{"compound": "P21/c monoclinic phase of Hf0.5Zr0.5O2 with Te dopants occupying 3.12% of cation sites", "system": "fully relaxed, single Zr16Hf15TeO64 SQS", "method": "r2SCAN+rVV10", "average dynamical charge of Te, Born (transverse) [e]": 5.46, "average dynamical charge of Hf, Born (transverse) [e]": 5.19, "average dynamical charge of Zr, Born (transverse) [e]": 5.28, "average dynamical charge of O, Born (transverse) [e]": -2.62}
{"compound": "P21/c monoclinic phase of ZrO2 with Te dopants occupying 3.12% of cation sites", "system": "fully relaxed, single Zr31TeO64 SQS", "method": "r2SCAN+rVV10", "average dynamical charge of Te, Born (transverse) [e]": 5.49, "average dynamical charge of Zr, Born (transverse) [e]": 5.32, "average dynamical charge of O, Born (transverse) [e]": -2.66}
{"compound": "polar Pca2₁ phase of HfO2 with 3.12 cat.% Te", "system": "fully relaxed, single Hf31TeO64 SQS", "method": "r2SCAN+rVV10", "average dynamical charge of Te, Born (transverse) [e]": 5.57, "average dynamical charge of Hf, Born (transverse) [e]": 5.22, "average dynamical charge of O, Born (transverse) [e]": -2.62}
{"compound": "P21/c monoclinic phase of HfO2 with Te dopants occupying 6.25% of cation sites", "system": "fully relaxed, single Hf30Te2O64 SQS", "method": "r2SCAN+rVV10", "average dynamical charge of Te, Born (transverse) [e]": 5.42, "average dynamical charge of Hf, Born (transverse) [e]": 5.17, "average dynamical charge of O, Born (transverse) [e]": -2.59}